## Sc- and F-doped o-HfO$_{2}$ (Pca2₁), Sc on 6.25% of cation sites and F on 3.12% of anion sites, stress-free, one quasi-random Hf30Sc2O62F2 cell
PBEsol results
remark: not checked against measurements
mean optical dielectric constant: 5.06

## t-HfO$_{2}$:Gd (P42/nmc) with 12.5% Gd on the cation sublattice and 3.12% charge-compensating V_O on the O sublattice, clamped to the polar phase's (001) plane at +2% biaxial strain, in its own lowest orientation, one quasi-random Hf28Gd4O62 cell
LDA results
remark: not checked against measurements; the tetragonal cell is distorted, and is tetragonal only on average
mean optical dielectric constant: 4.94

## polar orthorhombic (Pca21) ZrO2 with Y on 9.38% of the cation sites and V on 9.38% of the cation sites, stress-free, one quasi-random Zr26Y3V3O64 cell
LDA results
remark: not checked against measurements
mean optical dielectric constant: 5.72

## orthorhombic Pca2_1 Hf$_{0.5}$Zr$_{0.5}$O$_{2}$ with Y and Ge on 12.5% and 6.25% of the cation sites and compensating V_O on 3.12% of the O sites, stress-free, one quasi-random Hf13Zr13Y4Ge2O62 cell
r2SCAN+rVV10 results
remark: not checked against measurements
mean optical dielectric constant: 4.67